HSE06 hybrid DFT run on O vacancy with Mg in place of Hf beside it near the interface of monoclinic HfO2(001) on amorphous SiO2, distance to interface 1 = 0.2 Å, in m-HfO2 (remark: one site in one model; this method missed its lab check) finished: A_iso(17O) of the atom with the highest spin population, q = +1 = -38.7 MHz
HSE06 hybrid DFT run on interstitial oxygen close to the interface of SiO2 with the (1-100) face of 4H-SiC, in a-SiO2, 4.7 Å from interface 2, nearest neighbours 1 O + 1 Si (q = 0) and 2 Si (q = -2) (remark: one site in one model; this method missed its lab check) finished: A_iso(17O) of the atom with the highest spin population, q = -1 = -43.0 MHz
HSE06 hybrid DFT run on near-interfacial O_i defect in an a-Al2O3/a-InGa3Zn2O8 stack, 2.2 Å inside amorphous InGa3Zn2O8 from interface 1, 1×Al + 1×In + 1×Zn bonding in charge state +2, 2×Al + 1×Ga + 1×Zn in charge state -2 (remark: one site in one model; the defect moves or rebonds away from this site; this method missed its lab check) finished: A_iso(17O) of the atom with the highest spin population, q = +1 = -48.3 MHz